Computed values

## PtVMoS6 in Cm
PBEsol+DMFT results
highest long-lived on-site d-electron moment in the paramagnetic (PM) phase: 0.193 μB
largest instantaneous d-shell magnetic moment: 1.781 μB
quasiparticle mass enhancement: 1.136